cubic Mg₄Rh₇P₆ in Im3̄m, cubic was studied in r2SCAN+rVV10, where its shear modulus of elasticity equals 86 GPa and its E-modulus equals 221 GPa.